DFT results

1. a 5-atom Co cluster on monolayer WSe2, lowest form found, unreacted with the surface: PBEsol (remark: the same calculation in r2SCAN+rVV10 missed its lab check; rests on an intact structure that is metastable against reacting with the surface) cluster binding energy per atom vs. separated adatoms on the surface (positive = bound) 0.73 eV, reaction energy for cluster(N) → cluster(N−1) + isolated adatom, all adsorbed 0.80 eV, E<sub>form</sub> per atom (vs. bulk metal) 2.39 eV, average energy per atom needed to remove all atoms of the cluster from the surface to vacuum as free atoms 3.43 eV, fragmentation energy into adsorbed clusters of 3 and 2 atoms 1.49 eV
2. Ge–H bond rupture in aqueous medium with F⁻ as the etching species (SiGe represented by the cluster Ge(SiH<sub>3</sub>)<sub>2</sub>(OH)–H), 3 further explicit waters, etchant at 1 mol/L, associative path: ωB97M-V/C-PCM//B3LYP-D4 (remark: this method missed its lab check; no saddle was found, so a constrained structure stands in for it) free energy of the Ge–F bond-forming transition state TS1 relative to the isolated reactants at 25 °C 57.3 kJ mol⁻¹
3. SiH2(NMe2)2 adsorbed on bare TiN(100), coverage 0.86 per nm², intact: vdW-DF2 d<sub>min</sub>(Si_ads-N_surf) 1.77 Å
4. HfO<sub>4</sub>Zr (Pc), Ga<sub>Hf</sub> center, polar orthorhombic phase, Hf and Zr in alternate (001) planes, charge +1, spin 1, about C1 symmetry, nucleus: O with 1 Ga at 1.95 Å and 2 Zr at 2.05 to 2.20 Å, 2.73 Å from the atom with the most spin: DD-PBE0 on HSE06 geometries (remark: a lower, rearranged state exists) isotropic ¹⁷O hyperfine constant A<sub>iso</sub> -2.69 MHz, axial component of the ¹⁷O hyperfine tensor, (A∥ − A<sub>iso</sub>)/2 -3.71 MHz, ¹⁷O quadrupole coupling constant -3.10 MHz, spin-up minus spin-down electron count in the atom's Voronoi cell 0.044 electrons
5. amorphous Al2O3 with 7.2 OH per nm², bis(cyclopentadienyl)dihydridomolybdenum adsorbed on a full inhibitor layer of bis(dimethylamino)dimethylsilane (bound by SiMe2(NMe2)2 + H* → SiC4H12N* + C2H7N; 1.8 per nm²), less one molecule per cell,, 1.11 nm² cell, gas at 10 Pa: transition-state theory on ωB97M-V//r²SCAN+rVV10 (remark: not checked against measurements; one patch of a glass that a learned potential made; the slab has a lower form; with estimated vibrations) log10 of the equilibrium fractional coverage by the intact molecule at 250 °C, ignoring reactions -2.0
6. amorphous InGaZnO4 (cooled at 3 K/ps), O atom (bonded to 1 In, 1 Ga and 1 Zn; 3.24 Å from the defect) at interstitial H (charge +1; as a hydroxyl; nearest metals In at 2.3 Å, Zn at 2.4 Å, Zn at 2.4 Å, Ga at 2.7 Å and In at 2.8 Å): LAK on r²SCAN geometries (remark: such values missed their lab check; a learned potential made the glass; includes a lasting rearrangement of the glass) C_Q (e²qQ/h) of ¹⁷O 5.31 MHz
7. single Mg atom on free-standing graphene with a six-atom vacancy (one ring removed) whose 6 edge atoms are each terminated by one F, at the transition state for passing through: r²SCAN+rVV10 out-of-plane distance from the center plane of the sheet 1.46 Å, Mg Bader charge 1.14 e, shortest magnesium–fluorine distance 2.00 Å, E<sub>def</sub> of the sheet 0.54 eV
8. amorphous HfO<sub>2</sub> surface bearing 6.7 OH groups per nm², inhibitor layer of trichloro(propyl)silane (bound by Si(nPr)Cl3 + H* → SiC3H7Cl2* + HCl), 1.19 nm² cell: r²SCAN+rVV10 (remark: this method missed its lab check on layers' densities and losses; one patch of a glass that a learned potential made) reaction energy per molecule for raising the grafting density from 0 to 0.8 nm⁻² -1.02 eV, reaction energy per molecule for raising the grafting density from 0.8 to 1.7 nm⁻² -0.82 eV, reaction energy per molecule for raising the grafting density from 1.7 to 2.5 nm⁻² -0.50 eV, reaction energy per molecule for raising the grafting density from 2.5 to 3.3 nm⁻² -0.06 eV
9. amorphous SiO<sub>2</sub> surface bearing 4.1 OH groups per nm², Mo(CO)6 adsorbed on a full inhibitor layer of butyl(dimethylamino)dimethylsilane (bound by SiMe2(nBu)(NMe2) + H* → SiC6H15* + C2H7N; 2.1 per nm²), 1.45 nm² cell: rev-vdW-DF2//r²SCAN+rVV10 (remark: not checked against measurements; one patch of a glass that a learned potential made; the slab has a lower form) E<sub>ads</sub> of the molecule (negative = bound) -0.39 eV
10. pristine (001) facet of C54-type TiSi<sub>2</sub>, surface Ti atom (bonded to H and 8 Si; level with the adsorbate-free surface's top heavy atom) beside adsorbed atomic H, coverage 0.64 per nm²: r²SCAN on r²SCAN+rVV10 geometries (remark: the thin slab distorts; the surface is metastable, as it has a lower form) ground-state partial charge on Ti from Bader analysis 1.25 e, Ti Bader charge (core-hole state, incl. hole charge) 0.85 e
11. amorphous In-Ga-Zn oxide (In:Ga:Zn = 3:1:1), O atom (bonded to 2 In and 1 Ga at 1.82 to 2.13 Å), defect-free, quenched sample 3: r²SCAN (remark: such values missed their lab check; a learned potential made the glass) C_Q (e²qQ/h) of ¹⁷O 4.20 MHz, asymmetry parameter of the nuclear quadrupole interaction 0.51
12. NF<sub>3</sub> adsorbed on 4H-SiC(0001) with monolayer H termination of the top Si atoms, coverage 1.02 per nm², intact: RPBE-D3//r²SCAN+rVV10 (remark: not checked against measurements) adsorption energy (negative if bound) -0.08 eV